DFT results

We ran PBE+D3 on a 2D slab of GaS and found that its electron effective mass m* is 0.21 m₀. In experiments on InP (F-43m), the electron mass is 0.077 m_e (conductivity). When zinc blende InP (F4̄3m) is calculated with PW91, the electron effective mass m* is 0.04 m₀. When ScInNP (P3m1) is calculated with GGA-PBEsol, the electron effective mass m* is 0.88 m₀. We ran DFT-LDA on K₂BiAsSnS₆ (P3) ((0001) biaxial strain, ε = +1%) and found that its electron effective mass m* is 0.68 m₀. Measurements on SiO2 (amorphous) find an electron mass of 0.5 m_e (film, tunnelling effective mass, thermally grown thin oxide, Fowler-Nordheim tunnelling). When orthorhombic tridymite (SiO₂) (C222₁) is calculated with revPBE, the electron effective mass m* is 0.56 m₀. When Cs2BrI (P4/mmm) is calculated with GGA-PBE, the electron effective mass m* is 0.38 m₀. When YAlN2 (C2/m) is calculated with GGA-PBEsol, the electron effective mass m* is 0.32 m₀. We ran AM05 on InGaSTe (Pm) (remark: doubtful: the k-points may have missed a band edge, or a crossing of bands) and found that its electron effective mass m* is 0.35 m₀. We ran r²SCAN on AlLaO₃ (I4/mcm) (shear strain of +1.5% between the [110] and [001] directions) and found that its electron effective mass m* is 0.62 m₀. When a 2D slab of Ga₂Te₂ClI is calculated with PW91 (remark: doubtful: the k-points may have missed a band edge, or a crossing of bands), the electron effective mass m* is 0.41 m₀. When w-BN (P6₃mc) ([11̄00] axis strained by +2.4%, remaining dimensions unchanged) is calculated with GGA-PBE, the electron effective mass m* is 0.42 m₀. When TiSiO4 (Cmmm) is calculated with GGA-PBE, the electron effective mass m* is 0.84 m₀.